Crystal & Symmetry & System & Functional & Remark & Lateral strain ε$_{lat}$ normal to the plane containing the load axis and [1-10] at 9.4% longitudinal tensile strain [%] & Lateral strain ε$_{lat}$ normal to the plane containing the load axis and [1-10] at 10% longitudinal tensile strain [%] & Lateral strain ε$_{lat}$ normal to the plane containing the load axis and [1-10] at 12.5% longitudinal tensile strain [%] & Lateral strain ε$_{lat}$ normal to the plane containing the load axis and [1-10] at 15% longitudinal tensile strain [%] & Lateral strain ε$_{lat}$ normal to the plane containing the load axis and [1-10] at 17.5% longitudinal tensile strain [%] & Lateral strain ε$_{lat}$ normal to the plane containing the load axis and [1-10] at 20% longitudinal tensile strain [%] \\
\hline
cubic elemental tantalum & Im-3m & under uniaxial tension along [111], all other stress components relaxed & r²SCAN & the structure may change to another form before the highest stress & -3.1 & -3.4 & -4.1 & -4.7 & -5.3 & -5.7 \\